formula; functional; ν of the strongest IR band within 770–1250 cm⁻¹ [cm^-1]; IIR of the most intense line in the range 770–1250 cm⁻¹ [km/mol per formula unit]; volume-normalised total infrared band strength in the range 770–1250 cm⁻¹ [km/mol per Å³]
nordenskiöldine (CaSn(BO3)2); r²SCAN; 1241; 5431; 49.46